{"formula": "monoclinic Cu2SiS3", "case": "(001) in-plane biaxial strain of +1.5%", "xc": "DFT-PBEsol", "remark": "doubtful", "direction-averaged optical dielectric constant": 9.281, "zero-frequency electronic refractive index (directional average)": 3.046}
{"formula": "NaLiH4O2BrI", "sg": "#6", "xc": "r2SCAN+D3(BJ)", "direction-averaged optical dielectric constant": 2.807, "zero-frequency electronic refractive index (directional average)": 1.675}
{"formula": "KPtO6I", "sg": "P312", "case": "+0.75% biaxial strain in the (11-20) plane", "xc": "r2SCAN+D3(BJ)", "direction-averaged optical dielectric constant": 3.777, "zero-frequency electronic refractive index (directional average)": 1.944}
{"formula": "KRb3Br4F4", "sg": "#38", "xc": "DFT-PBEsol", "direction-averaged optical dielectric constant": 2.857, "zero-frequency electronic refractive index (directional average)": 1.690}